First-principles data

formula & symmetry & system & method & result \\
\hline
LaNiZn & Pnma & (101) surface & DFT (r2SCAN) & r2SCAN E_ads(N2, molecular) -1.15 eV \\
alpha-GaGeTe & - & (0001) surface & r2SCAN+D4 & ionization potential 5.17 eV \\
NaTaW3O12 & C2/c & - & hybrid DFT (HSE06) & calculated direct band gap 4.66 eV; theoretical density 5.73 g/cm3; energy above the lowest-energy combination of other phases 15 meV per atom \\
MgBi2S4 & Fd-3m & (1 0 0) surface & DFT (r2SCAN) & surface energy γ 0.36 J m-2 \\